w-InN | DFT-PBEsol | formation energy 0.00 eV/atom; vs experiment: formation enthalpy -21 kJ/mol (wurtzite, 298 K)
Cu1 Ge2 N3 (Cmc2_1) | LAK (remark: doubtful: the gap is so narrow that the bands may be crossed or inverted) | computed smallest direct gap 0.236 eV
Al1 B1 N2 (P3m1), under 20 GPa pressure | DFT-PBE | volume 7.7 Å³/atom
O5 Ta2 (Cmmm), uniaxial ε_[010] = +2.4%, ε⊥ = 0 | PW91 | energy relative to the unstrained cell 8.691 meV/atom | uniaxial stress, positive in tension 8.063 GPa